MoRuNi (C2/m, monoclinic) was studied in DFT (PBEsol), where its volume equals 13.1 Å³/atom.
Within DFT (PBE), vanadium on the tungsten site in a sheet of WS₂ (sublattice concentration 1/12) is found to have a substitution energy of 0.04 eV.
CrMnO4 (Cmmm) was studied in DFT (PBEsol), where its lattice constant a equals 6.201 Å, its lattice constant b equals 6.207 Å and its lattice constant c equals 2.849 Å.
Experimentally, SiO2 (phase not stated) has an electron affinity of 0.9 eV. The (001) surface of alpha-cristobalite SiO2 (P41212) (5.3 Å film) was studied in PBE0@PBE, where its electron affinity equals 3.60 eV.
Iodine on the tellurium site in CrSiTe₃ (R-3, rhombohedral) (sublattice concentration 1/18) was studied in MACE-MPA-0 (machine-learned potential) (remark: doubtful: it includes the strain energy of another functional's geometry), where its substitution energy equals 0.29 eV.
L21 VFe₂Al was studied in DFT (PBEsol), where its volume equals 11.2 Å³/atom.
the (11-20) In₂GaAs₂Sb surface (P3m1, trigonal) (6.6 Å thick) was studied in DFT-LDA, where its ionization energy equals 5.04 eV.
the (010) Sb₂Te₃ surface (Immm, orthorhombic) (12.5 Å thick) was studied in DFT (PBEsol) (remark: doubtful), where its density of states within about 0.2 eV of the Fermi level equals 0.506 states/eV per atom.
Within DFT (PBE), vanadium on the molybdenum site in Li₂HfMoO₆ (R3, rhombohedral) (sublattice concentration 1/4) is found to have a lattice constant a of 5.188 Å, a lattice constant c of 13.92 Å, a mean distance from the doped site to its 6 nearest neighbours of 1.919 Å and a change in volume per atom of -0.648 %.
A neutral Ga-on-S antisite in Ga4TeSe2S (P3m1) (32-atom cell) was studied in PBE+D3(BJ), where its calculated gap between filled and empty levels equals 0.000 eV.
Fluorine on the hydrogen site (6-fold site) in HfZrH₄ (C2/m, monoclinic) (F doping level: 25%) was studied in WC (remark: doubtful: the average over energy may be far from the value at the Fermi level itself, and can even change the other way), where its density of states within about 0.4 eV of the Fermi level equals 0.236 states/eV per atom.
In₄GaTe₅ (R-3m, rhombohedral) was studied in SevenNet-0 (machine-learned potential), where its formation energy equals -0.29 eV/atom.
Within DFT (PBE), a neutral vacancy on the barium sublattice in Ba₂ZrTiO₆ (Fm-3m, cubic) (30-atom simulation cell, with respect to the elemental phases) is found to have a formation energy of 8.43 eV.
Within DFT (PBE), the (11-20) surface of HgZnSeTe (R3m) (4.4 Å film) is found to have an electron affinity of 3.73 eV.
A neutral Ga vacancy (site 1 of 2) in InGa2Al3N6 (P3m1) (36-atom cell, from the pure elements) was studied in DFT (PBEsol), where its formation energy equals 7.21 eV.
Within DFT (PBEsol), tellurium on the selenium site in zincblende CdSe (F-43m, cubic) (sublattice concentration 1/16) is found to have a lattice constant a of 6.115 Å, a mean distance from the doped site to its 4 nearest neighbours of 2.779 Å and a change in volume per atom of 1.214 %.
Nitrogen on the oxygen site in cuprite Cu₂O (N doping level: 12.5%) was studied in DFT (PBEsol), where its lattice constant a equals 4.217 Å, its mean distance from the doped site to its 4 nearest neighbours equals 1.790 Å and its change in volume per atom equals -0.415 %.
Within PET-OMAD-S (machine-learned potential), tin on the niobium site (14-fold site) in TiNb₂Mo₄ (Cm, monoclinic) (sublattice concentration 1/8) is found to have a substitution energy of -0.30 eV.
A two-dimensional crystal of orthorhombic GeS (1L) was studied in rev-vdW-DF2, where its cleavage energy equals 0.50 J/m2.
Mg₃CdO₄ (Pm-3m, cubic) was studied in DFT (PBE), where its elastic Debye temperature equals 627.9 K.
Within hybrid DFT (HSE06), lonsdaleite Ge is found to have a calculated band gap of 0.39 eV.
Within DFT (r2SCAN), a neutral vacancy on the nitrogen sublattice (site 6 of 6) in Y₂Ga₂AlInN₆ (P1, triclinic) (supercell size: 36 atoms) is found to have a net spin moment of the cell of 1 μB and a largest spin moment on one atom of 0.090 μB.
The (100) surface of orthorhombic MgGeN2 (Pna21) (11.0 Å film) was studied in HSE06@PBE, where its electron affinity equals 3.10 eV.
Within PW91, ScGa₂AlO₆ (R3, rhombohedral) is found to have a formation energy of -2.60 eV/atom.